Calculated properties

Q: What does HSE06 give for In5As3Te3 (Pmm2)?
A: The magnetic moment is 0.0 μ_B/atom.

Q: What does r2SCAN give for SrMgSn2O6 (R3)?
A: The mean atomic volume is 13 Å^3/atom.

Q: What does r²SCAN with independent particles and HSE06's gap, where absorption reaches 1 per μm give for AlHS2 (Cc) (gap: HSE06, wavelength: 589, thickness: 500)?
A: The photon energy at α = 1 × 10⁴ cm⁻¹ is 4.71 eV.

Task: estimate the optB86b-vdW result for InBr (indium monobromide) (No. 63).
Answer: formation enthalpy -0.7 eV/atom
As measured, InBr (Cmcm) has a formation enthalpy of -175.3 kJ/mol, or -0.9084 eV/atom (298 K).

Q: What does r2SCAN give for TlBiS₂ (thallium bismuth disulfide) (No. 160)?
A: The calculated bandgap is 0.9 eV.
Experiment gives TlBiS2 (R-3m) a band gap of 0.4 eV.

Q: What does r2SCAN give for ThB₂ (thorium diboride) (No. 191)?
A: The r2SCAN electron-phonon resistivity at 300 K in the lowest-resistivity direction is 12.66 uOhm cm, the maximum-to-minimum directional resistivity ratio from the r²SCAN functional is 1.16, the phonon-limited resistivity at 77 K from the Ziman formula (r2SCAN) is 1.42 uOhm cm, the r2SCAN relative temperature coefficient of the electron-phonon resistivity, d(ln ρ)/dT, at 300 K is 0.46 % per K, the Drude relaxation time at 300 K (r2SCAN) is 17.4 fs and the r2SCAN plasma frequency is 4.49 eV.

Q: What does HSE06 give for ordered SrZr₀.₅Ti₀.₅O₃ (No. 123)?
A: The calculated bandgap is 3.4 eV.

Task: estimate the r2SCAN result for brookite TiO2 (Pbca).
Answer: formation enthalpy -3.3 eV/atom
Experiment gives it a formation enthalpy of -3.254 eV/atom (brookite, 298 K).